We ran harmonic transition-state theory on rev-vdW-DF2 on the bond-breaking step that turns adsorbed CH3CH(CH3)CH(CH3)CH3 into adsorbed CH3CH(CH3)C(CH3)CH3 plus hydrogen adatom on Al/Ru-terminated RuAl(110) (remark: this method missed its lab check on barriers) and found that its 200 °C forward rate constant, log10(k/s⁻¹) is 3.6, its 300 °C forward rate constant, log10(k/s⁻¹) is 5.2, its 400 °C forward rate constant, log10(k/s⁻¹) is 6.3, its base-10 logarithm of the per-site reverse rate constant in s⁻¹ at 300 °C and unit coverages is 6.8 and its log10 of the reaction probability per gas-surface collision at 300 °C is -4.6.

When the elementary step Al(C2H5)3* → Al(C2H5)2* + C2H5* over the Al termination of Al3Ti(110) in the presence of preadsorbed bromine (7.1 atoms/nm²) (1.4 nm² cell) is calculated with harmonic transition-state theory on rev-vdW-DF2 (remark: this method missed its lab check on clean surfaces' barriers; the surface itself rearranges; the layer has a lower arrangement that the search missed; the search may have missed a lower arrangement of the layer; may include a further rebuilding of the surface; only an estimate, as no saddle converged; may be too fast, as any rise to the separated fragments isn't counted), the 200 °C forward rate constant, log10(k/s⁻¹) is -3.8, the 300 °C forward rate constant, log10(k/s⁻¹) is -1.3 and the 400 °C forward rate constant, log10(k/s⁻¹) is 0.6.

When Al(CH3)2Cl* + ZrF4* → Al(CH3)2ClF* + ZrF3* on the Al-terminated (110) surface of D0₂₃ ZrAl3 is calculated with harmonic transition-state theory on rev-vdW-DF2 (remark: this method missed its lab check on barriers; only an estimate, as no saddle converged; further bonds break past the saddle), the log₁₀(k1/s⁻¹), forward step, per site with θ = 1 for each adsorbed reactant, T = 200 °C is -1.3, the log₁₀(k1/s⁻¹), forward step, per site with θ = 1 for each adsorbed reactant, T = 300 °C is 1.3, the log₁₀(k1/s⁻¹), forward step, per site with θ = 1 for each adsorbed reactant, T = 400 °C is 3.1 and the base-10 logarithm of the per-site reverse rate constant in s⁻¹ at 300 °C and unit coverages is 5.4.

We ran harmonic transition-state theory on RPBE//rev-vdW-DF2 on the elementary step SiH3CH3* → SiH2CH3* + H* on tetragonal MoSi2(112) (Si termination) with PF3 pre-adsorbed at 4.0 per nm² (1.24 nm² cell) (remark: the surface itself rearranges; the layer rearranges into a lower form than its reference; the layer has a lower arrangement that the search missed; counts from the reactant's rearranged layer; the top may be too high, as its layer is in a higher form than the reactant's; the search may have missed a lower arrangement of the layer; only an estimate, as no saddle converged; the reactant is unbound in this method, so this means little) and found that its 200 °C forward rate constant, log10(k/s⁻¹) is 0.3, its 300 °C forward rate constant, log10(k/s⁻¹) is 2.4 and its 400 °C forward rate constant, log10(k/s⁻¹) is 3.8.

When the reaction Sc(acac)2* → Sc(CH3C(O)CHC(CH2)O)(acac)* + H* on Sc/Si-terminated ScSi(010) (axes c < a < b) (acac: acetylacetonate) is calculated with harmonic transition-state theory on rev-vdW-DF2 (remark: this method missed its lab check on barriers), the 200 °C forward rate constant, log10(k/s⁻¹) is 5.7, the 300 °C forward rate constant, log10(k/s⁻¹) is 7.0, the 400 °C forward rate constant, log10(k/s⁻¹) is 7.9 and the base-10 logarithm of the per-site reverse rate constant in s⁻¹ at 300 °C and unit coverages is 2.6.

When cyclo[C(CH3)(SiCl)CHCHCHCH](ads) → cyclo[C(CH3)(Si)CHCHCHCH](ads) + Cl(ads) on Si-terminated ZrSi2(021), axes ordered c < a < b is calculated with harmonic transition-state theory on rev-vdW-DF2 (remark: this method missed its lab check on barriers), the 200 °C forward rate constant, log10(k/s⁻¹) is 9.8, the 300 °C forward rate constant, log10(k/s⁻¹) is 10.5, the 400 °C forward rate constant, log10(k/s⁻¹) is 11.0 and the base-10 logarithm of the per-site reverse rate constant in s⁻¹ at 300 °C and unit coverages is 1.8.

We ran harmonic transition-state theory on optB88-vdW//rev-vdW-DF2 on *CHCHCHCCHCH + *O → *CHCHCCHCCH + *OH on Rh(100) (remark: the same calculation in rev-vdW-DF2 missed its lab check on barriers) and found that its log₁₀(k1/s⁻¹), forward step, per site with θ = 1 for each adsorbed reactant, T = 200 °C is -3.3, its log₁₀(k1/s⁻¹), forward step, per site with θ = 1 for each adsorbed reactant, T = 300 °C is -0.5, its log₁₀(k1/s⁻¹), forward step, per site with θ = 1 for each adsorbed reactant, T = 400 °C is 1.5 and its base-10 logarithm of the per-site reverse rate constant in s⁻¹ at 300 °C and unit coverages is -2.6.

We ran harmonic transition-state theory on rev-vdW-DF2 on the reaction MoH2(EtCp)2* + H* → MoH2(EtCp)* + EtCpH* on Mo(110) (EtCpH: 1-ethylcyclopentadiene) (remark: this method missed its lab check on barriers; an adsorbate's ring lies on the surface, and has nearly left its metal; a much lower path may exist; only an estimate, as no saddle converged) and found that its log₁₀(k1/s⁻¹), forward step, per site with θ = 1 for each adsorbed reactant, T = 200 °C is -12.9, its log₁₀(k1/s⁻¹), forward step, per site with θ = 1 for each adsorbed reactant, T = 300 °C is -8.3 and its log₁₀(k1/s⁻¹), forward step, per site with θ = 1 for each adsorbed reactant, T = 400 °C is -5.0.

We ran harmonic transition-state theory on r2SCAN+rVV10//rev-vdW-DF2 on the dissociation of adsorbed Co(CO)4 into adsorbed Co(CO)3 and CO on the Al/Co-terminated CoAl(110) surface bearing 2.2 CH3CH(CH2)CH3 per nm² (0.91 nm² cell) (remark: the same calculation in rev-vdW-DF2 missed its lab check on clean surfaces' barriers; it may split as it lands; the slab's lower magnetic state isn't used; may be too fast, as any rise to the separated fragments isn't counted) and found that its 200 °C forward rate constant, log10(k/s⁻¹) is 12.6, its 300 °C forward rate constant, log10(k/s⁻¹) is 12.6 and its 400 °C forward rate constant, log10(k/s⁻¹) is 12.6.

We ran harmonic transition-state theory on RPBE//rev-vdW-DF2 on the fragmentation of adsorbed Ni(CH3)Cl into NiCl and CH3 adspecies on Al-terminated NiAl(100) (remark: the saddle has no imaginary mode on a rigid slab) and found that its 200 °C forward rate constant, log10(k/s⁻¹) is 8.5, its 300 °C forward rate constant, log10(k/s⁻¹) is 9.3, its 400 °C forward rate constant, log10(k/s⁻¹) is 9.9 and its base-10 logarithm of the per-site reverse rate constant in s⁻¹ at 300 °C and unit coverages is 5.8.

When CHNH2(ads) → CHNH(ads) + H(ads) on Al/Cu-terminated θ-CuAl2(101) is calculated with harmonic transition-state theory on rev-vdW-DF2 (remark: this method missed its lab check on barriers), the 200 °C forward rate constant, log10(k/s⁻¹) is 4.4, the 300 °C forward rate constant, log10(k/s⁻¹) is 6.0, the 400 °C forward rate constant, log10(k/s⁻¹) is 7.1 and the base-10 logarithm of the per-site reverse rate constant in s⁻¹ at 300 °C and unit coverages is 2.8.

We ran harmonic transition-state theory on r2SCAN+rVV10//rev-vdW-DF2 on decomposition of Ir(CH2CHCH)* to Ir* + CH2CHCH* on Al/Ir-terminated IrAl(110) pre-dosed with 5.9 Al(CH3) per nm² (1.02 nm² cell) (remark: the same calculation in rev-vdW-DF2 missed its lab check on clean surfaces' barriers; the layer rearranges into a higher form than its reference, and a lower one may exist; an adsorbed state may be short-lived; the saddle is mainly another motion than the bond's breaking) and found that its 200 °C forward rate constant, log10(k/s⁻¹) is -9.4, its 300 °C forward rate constant, log10(k/s⁻¹) is -5.3 and its 400 °C forward rate constant, log10(k/s⁻¹) is -2.4.

We ran harmonic transition-state theory on r2SCAN+rVV10//rev-vdW-DF2 on the elementary step CH3OH* → CH3O* + H* on Ru(0001) precovered with 1.9 cyclopentadienyl groups per nm² (1.59 nm² cell) (remark: the same calculation in rev-vdW-DF2 missed its lab check on clean surfaces' barriers) and found that its 200 °C forward rate constant, log10(k/s⁻¹) is 9.0, its 300 °C forward rate constant, log10(k/s⁻¹) is 9.6, its 400 °C forward rate constant, log10(k/s⁻¹) is 10.0 and its base-10 logarithm of the per-site reverse rate constant in s⁻¹ at 300 °C and unit coverages is 2.5.

We ran harmonic transition-state theory on RPBE//rev-vdW-DF2 on Ni–Cl bond cleavage in adsorbed NiCl, leaving Ni* and Cl*, on Ni2Al3(10-11) with Al termination and found that its 200 °C forward rate constant, log10(k/s⁻¹) is 8.9, its 300 °C forward rate constant, log10(k/s⁻¹) is 9.5, its 400 °C forward rate constant, log10(k/s⁻¹) is 10.0 and its base-10 logarithm of the per-site reverse rate constant in s⁻¹ at 300 °C and unit coverages is 10.5.

We ran harmonic transition-state theory on RPBE//rev-vdW-DF2 on the elementary step HCOOH(ad) → CHOH(ad) + O(ad) on acac-modified Ir(111) (ligand density 3.1 nm⁻²) (1.61 nm² cell, acac: acetylacetonate) (remark: the layer rearranges into a lower form than its reference; the layer has a lower arrangement that the search missed; counts from the reactant's rearranged layer; the top may be too high, as its layer is in a higher form than the reactant's; the search may have missed a lower arrangement of the layer) and found that its 200 °C forward rate constant, log10(k/s⁻¹) is -21.7, its 300 °C forward rate constant, log10(k/s⁻¹) is -16.1, its 400 °C forward rate constant, log10(k/s⁻¹) is -12.2 and its base-10 logarithm of the per-site reverse rate constant in s⁻¹ at 300 °C and unit coverages is 5.9.

When the decomposition of HF* to F* and H* on the (110) surface of Al3Ta, Al-terminated and precovered with 17.2 F per nm² (1.4 nm² cell) is calculated with harmonic transition-state theory on rev-vdW-DF2 (remark: this method missed its lab check on clean surfaces' barriers; the surface itself rearranges; the layer rearranges into a lower form than its reference; the layer has a lower arrangement that the search missed; counts from the reactant's rearranged layer; the top may be too high, as its layer is in a higher form than the reactant's; may include a further rebuilding of the surface; the layer is metastable), the 200 °C forward rate constant, log10(k/s⁻¹) is -0.3, the 300 °C forward rate constant, log10(k/s⁻¹) is 2.0, the 400 °C forward rate constant, log10(k/s⁻¹) is 3.7 and the base-10 logarithm of the per-site reverse rate constant in s⁻¹ at 300 °C and unit coverages is -6.9.

When the reaction TiCpCl3* → Ti(cyclo[CCHCHCHCH])Cl3* + H* on Si-terminated C54-TiSi2(111) precovered with 13.9 H per nm² (1.36 nm² cell) is calculated with harmonic transition-state theory on optB88-vdW//rev-vdW-DF2 (remark: the same calculation in rev-vdW-DF2 missed its lab check on clean surfaces' barriers; the surface itself rearranges; the layer rearranges into a higher form than its reference, and a lower one may exist; may include a further rebuilding of the surface; no saddle was found on the path; may be too fast, as any rise to the separated fragments isn't counted), the 200 °C forward rate constant, log10(k/s⁻¹) is -2.2, the 300 °C forward rate constant, log10(k/s⁻¹) is 0.4, the 400 °C forward rate constant, log10(k/s⁻¹) is 2.2 and the log10 of the reactive sticking coefficient at 300 °C, neglecting site blocking by the layer is -10.9.

We ran harmonic transition-state theory on r2SCAN+rVV10//rev-vdW-DF2 on the bond-breaking step that turns adsorbed CCH2NH2 into adsorbed CCHNH2 plus hydrogen adatom on Co/Si-terminated CoSi2(110) (remark: the same calculation in rev-vdW-DF2 missed its lab check on barriers) and found that its 200 °C forward rate constant, log10(k/s⁻¹) is 4.7, its 300 °C forward rate constant, log10(k/s⁻¹) is 6.3, its 400 °C forward rate constant, log10(k/s⁻¹) is 7.4 and its base-10 logarithm of the per-site reverse rate constant in s⁻¹ at 300 °C and unit coverages is 6.4.

When WOCl4* dissociation into WOCl3* and Cl* on the Si-terminated (112) surface of tetragonal WSi2 with 7.2 preadsorbed H atoms per nm² (1.24 nm² cell) is calculated with harmonic transition-state theory on optB88-vdW//rev-vdW-DF2 (remark: the same calculation in rev-vdW-DF2 missed its lab check on clean surfaces' barriers; the layer rearranges into a higher form than its reference, and a lower one may exist; DFT didn't follow the whole path; may be too fast, as any rise to the separated fragments isn't counted), the 200 °C forward rate constant, log10(k/s⁻¹) is 4.8, the 300 °C forward rate constant, log10(k/s⁻¹) is 6.3 and the 400 °C forward rate constant, log10(k/s⁻¹) is 7.3.

We ran harmonic transition-state theory on rev-vdW-DF2 on the reaction Hf(N(CH3)2)Cp(NH)* → Hf(HN(CH3)2)CpN* on Hf/N-terminated HfN(100) (remark: this method missed its lab check on barriers) and found that its 200 °C forward rate constant, log10(k/s⁻¹) is -15.0, its 300 °C forward rate constant, log10(k/s⁻¹) is -10.0, its 400 °C forward rate constant, log10(k/s⁻¹) is -6.4 and its 300 °C reverse rate constant, log10(k/s⁻¹) is 8.3.

When *CH3CH(CH3)NCHCHNC(CH3)CH3 → *CH3CH(CH3)NCHCNC(CH3)CH3 + *H over Ni(111) is calculated with harmonic transition-state theory on RPBE//rev-vdW-DF2, the 200 °C forward rate constant, log10(k/s⁻¹) is 10.0, the 300 °C forward rate constant, log10(k/s⁻¹) is 10.6, the 400 °C forward rate constant, log10(k/s⁻¹) is 11.0 and the base-10 logarithm of the per-site reverse rate constant in s⁻¹ at 300 °C and unit coverages is 7.6.

We ran harmonic transition-state theory on optB88-vdW//rev-vdW-DF2 on the reaction Cu(CF2C(O)CHC(CF3)O)(hfac)* → Cu(hfac)* + CF2C(O)CHC(CF3)O* on Al/Cu-terminated η2-CuAl(001) (axes b < c < a) (hfac: hexafluoroacetylacetonate) (remark: the same calculation in rev-vdW-DF2 missed its lab check on barriers; the barrier may be too low, as DFT didn't follow the whole path) and found that its 200 °C forward rate constant, log10(k/s⁻¹) is 10.9, its 300 °C forward rate constant, log10(k/s⁻¹) is 11.2, its 400 °C forward rate constant, log10(k/s⁻¹) is 11.4 and its base-10 logarithm of the per-site reverse rate constant in s⁻¹ at 300 °C and unit coverages is 2.8.

We ran harmonic transition-state theory on optB88-vdW//rev-vdW-DF2 on the reaction Pt(CH2CHCH2)(CH2CHCH)* → Pt(CH2CHCH2)* + CH2CHCH* on Pt(111) (remark: the same calculation in rev-vdW-DF2 missed its lab check on barriers) and found that its 200 °C forward rate constant, log10(k/s⁻¹) is 9.3, its 300 °C forward rate constant, log10(k/s⁻¹) is 9.9, its 400 °C forward rate constant, log10(k/s⁻¹) is 10.4 and its base-10 logarithm of the per-site reverse rate constant in s⁻¹ at 300 °C and unit coverages is 9.2.

When the reaction Rh(CH2CHCH2)(CO)2* → Rh(CO)2* + CH2CHCH2* on Si-terminated MnP-type RhSi(011) (axes b < a < c) precovered with 3.8 CH2CHCH2 per nm² (1.58 nm² cell) is calculated with harmonic transition-state theory on rev-vdW-DF2 (remark: this method missed its lab check on clean surfaces' barriers; the layer has a lower arrangement that the search missed; the saddle has no imaginary mode on a rigid slab; the surface itself rearranges; may be too fast, as any rise to the separated fragments isn't counted), the 200 °C forward rate constant, log10(k/s⁻¹) is 9.9, the 300 °C forward rate constant, log10(k/s⁻¹) is 10.8 and the 400 °C forward rate constant, log10(k/s⁻¹) is 11.3.